Computed values

WMo2S2Se4 (Cm)
functional: r2SCAN+D3(BJ)
V/N: 19.7 Å^3/atom